Within HSE06 ΔSCF on r2SCAN geometries, an O atom (neighbours Ga at 1.82 Å (which has 4 O), Ga at 1.83 Å (4 O); 3.11 Å from the defect) at an O vacancy (charge 0; the missing O was bonded to 2 In, 1 Ga and 1 Zn; nearest metals Ga at 2.0 Å, Zn at 2.5 Å, In at 2.6 Å, In at 2.9 Å and Zn at 3.3 Å) in amorphous InGaZnO4 of low density (4.75 g/cm³) (remark: not checked against measurements; a learned potential made the glass) is found to have a ΔE_B(O 1s) with respect to the pristine-film O average of -0.45 eV.